Compound, Space group, System, Functional, one-dimensional root-mean-square displacement of samarium at 298 K from r2SCAN [Å]
Sm₃Ga₅SiO₁₄, "P3, No. 143", element: Sm, "r2SCAN, harmonic", 0.076